Computed values

GGA-PBEsol predicts that cubic LiTiRhSn (F-43m) has a frequency of the lowest Γ-point optical mode (negative values denote imaginary frequencies) of 189.8 cm-1, a mean high-frequency relative permittivity of 20.80, a n$_∞$ (orientational average) of 4.561 and an optical anisotropy Δn (n$_e$ − n$_o$) of 0.000.